homogeneous gas reaction in which Ru(CH2CHCH2)2 oxidatively adds SiH2Cl2 to afford Ru(CH2CHCH2)2(SiH2Cl)Cl by ωB97X-D3(BJ) (remark: a species has a lower, rearranged form) -> Ru Hirshfeld charge (product) 0.36 e
gas-phase oxidative addition Ru(tmm)(CO)2 + H2S → RuH(tmm)(SH)(CO)2, tmm: trimethylenemethane by ωB97X-D3(BJ) (remark: a species has a lower, rearranged form; a species is a high-lying triplet, not what would really form) -> Ru Hirshfeld charge (product) 0.27 e
the gas-phase oxidative addition Ru(PhEt) + PH3 → RuH(PhEt)(PH2), PhEt: ethylbenzene by ωB97X-D3(BJ) -> Ru Hirshfeld charge (product) 0.18 e